{"compound": "chalcopyrite magnesium silicon phosphide", "system": "-4.5% axial strain in the [110] direction", "method": "QSGW", "calculated minimum direct band gap [eV]": 2.353, "experiment": "unstrained MgSiP2 (chalcopyrite, I-42d): band gap = 2.03 eV"}
{"compound": "Bi₆O₈S", "space_group": "R-3, #148", "system": "at a pressure of 5 GPa", "method": "OFR2", "calculated minimum direct band gap [eV]": 2.000}
{"compound": "Zr₃GeO₈", "space_group": "I-42m, #121", "system": "-1.6% axial strain in the [001] direction", "method": "LDA", "calculated minimum direct band gap [eV]": 4.060}
{"compound": "ordered Hg₀.₆Zn₀.₄S", "space_group": "R3m, #160", "system": "-1% biaxial strain parallel to (11-20)", "method": "HSE06", "calculated minimum direct band gap [eV]": 1.029, "elastic strain energy [meV per atom]": 1.665, "avg. in-plane stress (+ = tension) [GPa]": -1.071}
{"compound": "TeAsCl", "space_group": "P3m1, #156", "method": "HSE06+D3", "calculated minimum direct band gap [eV]": 1.833, "G_Hill [GPa]": 16.87, "Hill Young's modulus E_H [GPa]": 41.38, "second-order elastic constant C11 [GPa]": 81.73, "second-order elastic constant C12 [GPa]": 17.84, "second-order elastic constant C13 [GPa]": 10.05}
{"compound": "ordered InP₀.₅As₀.₅", "space_group": "P-4m2, #115", "method": "PBEsol+D3(BJ)", "calculated minimum direct band gap [eV]": 0.231}
{"compound": "ordered Ga₀.₂₅Al₀.₇₅P₀.₅Sb₀.₅", "space_group": "Amm2, #38", "method": "LDA", "calculated minimum direct band gap [eV]": 0.396}
{"compound": "GaSnCl₅", "space_group": "Immm, #71", "method": "r²SCAN-L", "calculated minimum direct band gap [eV]": 2.377}